At the r2SCAN with HSE06 band edges level, a carbon substitutional on oxygen in orthorhombic Al2O3 in Pna21 (position 4a, x/a = 0.02, y/b = 0.82, z/c = 0.13) shows a number of unpaired electrons in the +4 charge state of 0.00, a number of unpaired electrons in the +3 charge state of 1, a number of unpaired electrons in the +2 charge state of 2, a number of unpaired electrons in the +1 charge state of 1, a number of unpaired electrons in the 0 charge state of 0.00 and a number of unpaired electrons in the -1 charge state of 1.

According to r2SCAN with HSE06 band edges, a nitrogen substitutional on oxygen in triclinic Ag2W2O7 in P-1 (Wyck. 2i, x/a = 0.11, y/b = 0.14, z/c = 1.0) has a number of unpaired electrons in the 0 charge state of 1 and a number of unpaired electrons in the -1 charge state of 0.00.

At the r2SCAN with HSE06 band edges level, a europium substitutional on cadmium in wurtz-stannite AgCd2GaS4 shows a number of unpaired electrons in the +1 charge state of 6 and a number of unpaired electrons in the 0 charge state of 7.

At the r2SCAN+rVV10 with HSE06 band edges level, Li on Mg's site in YMgAlSe4 in Imma (remark: further charges may be stable) shows a number of unpaired electrons in the 0 charge state of 1 and a number of unpaired electrons in the -1 charge state of 0.00.

At the r2SCAN+rVV10 with HSE06 band edges level, a vacant phosphorus site in orthorhombic Nb2PS10 in P21212 (remark: further charges may be stable) shows a number of unpaired electrons in the 0 charge state of 1 and a number of unpaired electrons in the -1 charge state of 0.00.

At the r2SCAN with HSE06 band edges level, a vacant magnesium site in high-temperature clinoenstatite (MgSiO3) in C2/c (on the 4e position, fractional coordinates 0, 0.74, 0.25) shows a number of unpaired electrons in the -1 charge state of 1 and a number of unpaired electrons in the -2 charge state of 0.00.

According to r2SCAN with HSE06 band edges, a tantalum substitutional on molybdenum in orthorhombic WMoO6 in Amm2 has a number of unpaired electrons in the +2 charge state of 1, a number of unpaired electrons in the +1 charge state of 0.00 and a number of unpaired electrons in the -1 charge state of 0.00.

According to r2SCAN with HSE06 band edges, a manganese substitutional on scandium in delafossite AgScO2 in R-3m has a number of unpaired electrons in the +1 charge state of 3, a number of unpaired electrons in the 0 charge state of 4 and a number of unpaired electrons in the -1 charge state of 5.